Computed values

r2SCAN predicts that Ru2PtAl3 (No. 65) (at 4.5 GPa) has an a-axis length of 4.162 Å, a unit-cell parameter b of 12.52 Å, a unit cell dimension c of 3.042 Å, a mass per unit volume of 10.02 g/cm³, an average nearest-neighbour interatomic distance of 2.552 Å and a smallest first-neighbour distance of aluminum of 2.541 Å.
r2SCAN predicts that Al3GaP2Sb2 (No. 6) has a theoretical band gap of 1.11 eV.
PBEsol gives RbBiSe2 (R-3m) an elastic stiffness coefficient c33 of 57.92 GPa, an elastic stiffness coefficient c44 of 23.38 GPa, a Poisson's ratio from the Hill-averaged bulk and shear moduli of 0.263, an isotropic aggregate V_P of 3.213 km/s, a polycrystalline transverse sound velocity of 1.821 km/s and an elastic Debye temperature θ_D of 191.2 K.
r2SCAN gives Sr4CaS5 (I4/mmm) an a-axis length of 4.233 Å, a unit cell dimension c of 29.86 Å, a mass per unit volume of 3.420 g/cm³ and an average nearest-neighbour interatomic distance of 2.945 Å.
r2SCAN gives BiCuSeO (No. 129) (+0.75% biaxial strain in the (001) plane) (remark: without LO-TO splitting) a highest optical phonon frequency at Γ of 408 cm-1.
PBEsol predicts that Mg4HfGeO8 (F-43m) has a compression modulus of 155 GPa.
HSE06 predicts that Cu2SnTe3 (No. 44) (remark: doubtful) has a theoretical band gap of 0.21 eV.
optB88-vdW predicts that FrTlInCl3 (Cmmm) (remark: doubtful: it includes the strain energy of another functional's geometry) has a formation enthalpy of -1.41 eV/atom.